Calculated properties

InSbSSe2 in P3m1 was studied in r2SCAN+rVV10, where its hole effective mass (harmonic mean over directions) equals 0.521 m_e.

C6H5FN2 in P-1 (at 4.5 GPa) was studied in rVV10 (remark: doubtful: this method may have relaxed the cell to another structure than the given one), where its hole effective mass (harmonic mean over directions) equals 3.400 m_e.

Within r2SCAN+D3(BJ), AgH4WNSe4 in I-4 (same cell size and shape as AgH4WNS4) is found to have a hole effective mass (harmonic mean over directions) of 0.787 m_e and a median ħω of optical transitions of 3.609 eV.

NbAlCa2O6 in Fm-3m was studied in vdW-DF2, where its hole effective mass (harmonic mean over directions) equals 1.220 m_e, its Voigt–Reuss–Hill shear modulus equals 95.88 GPa, its aggregate Young's modulus Y (VRH) equals 241.2 GPa, its C11 equals 288.2 GPa and its C12 equals 105.0 GPa.

Within DFT (PBEsol), ordered InAl0.5Ga0.5Se3 in P1 is found to have a hole effective mass (harmonic mean over directions) of 0.296 m_e.

Within r2SCAN+D3(BJ), HgO (mercury oxide) in P3221 is found to have a hole effective mass (harmonic mean over directions) of 1.559 m_e.

Within rev-vdW-DF2, ordered Ge0.75Si0.25C in P-6m2 (-2% strain applied along the [11-20] axis) is found to have a hole effective mass (harmonic mean over directions) of 0.620 m_e, an elastic strain energy of 8.087 meV per atom and a uniaxial stress (tension positive) of -8.530 GPa.

PbZn6S7 in R3m (on the lattice of CdZn6S7) was studied in DFT (PBEsol), where its hole effective mass (harmonic mean over directions) equals 0.734 m_e.